r2SCAN meta-GGA run on WSi2 [I4/mmm], point defect He_i, He at its preferred site, with 4 Si in its coordination shell finished: shortest He-Si distance = 1.89 Å, distance of He from the nearest ideal Si site = 1.74 Å